With r2SCAN+rVV10, we obtain for CsMg2Hg2As3 in P-4m2 an electron DOS effective mass of 0.10 mₑ, a Nc at 300 K of 8.1e+17 per cm³, an energy of the next conduction band above the lowest one of 0.43 eV, a mh* of 1.1 mₑ, a hole density-of-states effective mass of 2.4 mₑ and a NV (300 K) of 9.3e+19 per cm³.